{"formula": "La6CuAg5", "sg": "Cmmm", "xc": "DFT-r2SCAN", "colour CIELAB (L*)": 77, "colour CIELAB (a*)": -6, "colour CIELAB (b*)": 5, "colour CIELAB (C*)": 7}